Simulation summary

With HSE06 on r²SCAN+rVV10 geometries, we obtain for a free-standing (210) film of 11 cation layers cut from rock salt (Fm-3m) MgO (bare) (remark: not checked against measurements; the k-mesh can miss a band edge) an ionisation energy (mean of both faces) of 6.22 eV, an electron affinity (mean of both faces) of 1.56 eV and a theoretical band gap (counting any surface states) of 4.65 eV. With r²SCAN+rVV10, we obtain for a free-standing (010) slab of monoclinic (P21/c) Hf0.5Zr0.5O2 with 6 cation layers (alternating Hf/Zr planes, 2 extra O in peroxide form per face per 27 Å² cell) (remark: not checked against measurements; the k-mesh can miss a band edge) an ionisation energy (mean of both faces) of 7.71 eV, an electron affinity (mean of both faces) of 4.08 eV and a theoretical band gap (counting any surface states) of 3.63 eV.